Calculated properties

We ran r2SCAN meta-GGA on V<sub>5</sub>Pt (space group Cmmm) and found that its lowest optical phonon at the zone centre (negative if imaginary) is 155.7 cm⁻¹.
When TaCr<sub>2</sub>N (space group Cmmm) is calculated with r2SCAN meta-GGA, the volume is 11.6 Å³ per atom.
When VPd2 (space group Cmcm) (on the lattice of VCu2) is calculated with HSE06 hybrid DFT, the calculated band gap is 0.00 eV.
When V<sub>2</sub>ZrN (space group Cmmm) is calculated with rev-vdW-DF2, the density of states within about 0.2 eV of the Fermi level is 1.064 states/eV per atom and the mean Fermi velocity is 2.036 10⁵ m/s.
When RuCo<sub>2</sub>Ni<sub>2</sub> (space group R-3m) (ε<sub>biax</sub> = +1.6% in the (0001) plane) is calculated with SCAN+rVV10, the density of states within about 0.2 eV of the Fermi level is 1.165 states/eV per atom, the spin polarisation near the Fermi level is -42.91 % and the largest spin moment on one atom is 1.931 μB.
We ran r2SCAN meta-GGA on ordered CsLiCdTe<sub>1.5</sub>Se<sub>0.5</sub> (space group C2) and found that its energy of formation is -1.12 eV per atom.
We ran DFT (PBEsol) on ordered Ga<sub>2</sub>Se<sub>0.5</sub>S<sub>0.5</sub>Te<sub>2</sub> (space group P1) (remark: doubtful) and found that its static permittivity is 13.4.
When Si<sub>7</sub>C (space group P-4m2) is calculated with MS1, the volume is 17.5 Å³ per atom.
In experiments on MgMoO4 (monoclinic, C2/m), the formation enthalpy is -1400.4 kJ/mol, or -2.419 eV/atom (298 K). When magnesium molybdate (space group Cmcm) is calculated with SCAN, the energy of formation is -2.54 eV per atom.
When Ga<sub>2</sub>STe<sub>2</sub> (space group Imm2) is calculated with DFT-LDA, the calculated smallest direct gap is 1.308 eV.
We ran r2SCAN meta-GGA on IrRu$_{5}$CrTi (space group #38) and found that its density of states within about 0.2 eV of the Fermi level is 0.982 states/eV per atom.
We ran HSE06 hybrid DFT on Cu3Ge (space group I4/mmm) and found that its volume is 12.8 Å³ per atom.
We ran PET-OMAD-S+D3(BJ) (machine-learned potential) on ordered CuIn<sub>0.5</sub>Ga<sub>0.5</sub>S<sub>2</sub> (space group I-4) and found that its volume is 18.9 Å³ per atom.
When PdPtAu2Cu2In2 (space group C222) is calculated with PET-MAD-S 1.6 (machine-learned potential), the volume is 16.0 Å³ per atom.
We ran PET-OMAD-S (machine-learned potential) on InAlO<sub>3</sub> (space group R-3) and found that its bulk modulus is 193 GPa.
We ran DFT-LDA on TaTi<sub>3</sub>Sb<sub>2</sub>P<sub>2</sub> (space group P3m1) (remark: doubtful: it includes the strain energy of another functional's geometry) and found that its energy of formation is -0.87 eV per atom.
When Zr2Sb (space group I4/mmm) is calculated with DFT-LDA, the density of states within about 0.4 eV of the Fermi level is 0.719 states/eV per atom.
When B<sub>2</sub>Al<sub>4</sub>P<sub>5</sub>As (space group P3m1) (ε<sub>biax</sub> = -0.75% in the (0001) plane) is calculated with HSE06 hybrid DFT, the volume is 17.7 Å³ per atom.
We ran HSEsol on ordered ZnSe<sub>0.8</sub>Te<sub>0.2</sub> (space group I-4m2) (ε<sub>biax</sub> = -1% in the (100) plane) and found that its volume is 23.1 Å³ per atom.
We ran DFT (PBEsol) on CsBeBrCl<sub>2</sub> (space group Cc) (+1.2% uniaxial deformation along [100]) and found that its volume is 31.4 Å³ per atom.
When CdHg3ZnSe5 (space group R3m) is calculated with DFT (PBEsol) (remark: without LO-TO splitting), the top optical phonon is 215 cm⁻¹.
We ran HISS on RaAuSF (space group P4/nmm) (at the lattice parameters of RaAgSF) and found that its calculated smallest direct gap is 1.589 eV.
We ran r2SCAN meta-GGA on Nb<sub>5</sub>VMo<sub>2</sub> (space group C2) (-3% uniaxial deformation along [100]) and found that its volume is 16.7 Å³ per atom.
We ran PBEsol+D3(BJ) on KInS (space group P21/m) (remark: doubtful: it relaxed to a cell whose proportions differ from the given one's by over 8%) and found that its hole mass (harmonic mean over directions) is 0.270 m_e.
We ran AM05 on ordered Mg<sub>0.4</sub>Cd<sub>0.4</sub>Hg<sub>0.2</sub>Te (space group R3m) (ε<sub>biax</sub> = -3.6% in the (0001) plane) and found that its volume is 33.3 Å³ per atom.
We ran r²SCAN+rVV10 on LaCuAl<sub>3</sub> (space group I4mm) and found that its energy of formation is -0.51 eV per atom.
When Cd2HgSTe2 (space group P3m1) is calculated with PET-OMat-S (machine-learned potential), the lowest optical phonon at the zone centre (negative if imaginary) is 22.15 cm⁻¹, the mean lattice thermal conductivity at 300 K is 1.180 W/(m K), the lattice thermal conductivity across the c axis at 300 K is 1.262 W/(m K), the lattice thermal conductivity along the c axis at 300 K is 1.015 W/(m K) and the mean lattice thermal conductivity at 300 K with a single isotope of each element is 1.187 W/(m K).
When W2TiSi2C5 (space group P3m1) is calculated with SCAN+rVV10, the density of states within about 0.2 eV of the Fermi level is 0.448 states/eV per atom.
We ran r2SCAN meta-GGA on TiNi2Si2 (space group I4/mmm) and found that its lowest optical phonon at the zone centre (negative if imaginary) is 168.3 cm⁻¹.
We ran HSE06 hybrid DFT on Co<sub>2</sub>ZrGe<sub>2</sub> (space group I4/mmm) (ε<sub>biax</sub> = -0.8% in the (110) plane) and found that its volume is 14.0 Å³ per atom.
We ran DFT (PBEsol) on Mn<sub>5</sub>Si (space group Cmmm) (P = 8 GPa) and found that its volume is 10.3 Å³ per atom.
We ran vdW-DF3-opt1 on Y<sub>3</sub>ScP<sub>4</sub> (space group Pm-3m) and found that its bulk modulus is 93 GPa.